At the PBEsol level, tetragonal NbCs2O3F (#107) shows a harmonic average of the effective mass of holes over crystal directions of 1.660 m0. At the r2SCAN level, rhombohedral Mo4Ta3 (#160) shows a density ρ of 13.27 g cm⁻³, a mean distance to the closest neighbouring atom of 2.741 Å, an a of 4.528 Å, a lattice parameter c of 19.59 Å and a min. NN distance for Mo of 2.695 Å.